DFT results

HSE06 ΔSCF on r2SCAN+rVV10 geometries gives an O atom (in C12H15HfO; bonded to H and Hf; accepting 2 H bonds from O) of the adsorbed product of the step O-Hf(MeCp)2(OMe)* + H2O + H2O → O-Hf(MeCp)2(OH)* + MeOH + H2O (earlier: Hf(MeCp)2Me(OMe) binds at O-H and loses Me as CH4) on α-cristobalite SiO₂(101) with 4.9 Q³ silanols/nm² (adsorption density 0.61 nm⁻²) (remark: its lab check passed, but had no case like this; the product may have lower forms) an O 1s core ionization energy (relative to the vacuum level of the surface with no adsorbate, calibrated using one experimental peak) of 537.42 eV and a ΔBE(O 1s) vs. the substrate peak of -0.54 eV.
r2SCAN + T-matrix and Boltzmann transport gives a substitutional Bi impurity at the P site (Bi_{P}) in zinc-blende indium(III) phosphide (uncharged) (remark: this method missed its lab check) a lattice heat conductivity for 1 × 10¹⁷ defects per cubic centimetre at 300 K of 63.1 W/m-K, a κL at 300 K with 1 × 10¹⁸ defects/cm³ of 56.7 W/m-K, a κ_lat(300 K) at a defect concentration of 1×10¹⁹ cm⁻³ of 41.1 W/m-K, a κ_latt(300 K) at a defect concentration of 1×10²⁰ cm⁻³ of 21.9 W/m-K and a lattice part of the thermal conductivity at 300 K with 1 × 10²¹ defects per cm³ of 8.37 W/m-K.